First-principles data

Formula	Symmetry	Functional	Bulk modulus [GPa]
LaYGaSi	Amm2	r²SCAN	69